crystal, symmetry, theory, remark, mixing energy relative to Y₄SeS₃ and Y₄TeS₃ in the Cmmm structure [meV per atom]
ordered YTe₀.₁₂₅Se₀.₁₂₅S₀.₇₅, "Immm, no. 71", DFT-LDA, doubtful: it includes the strain energy of another functional's geometry, 4.063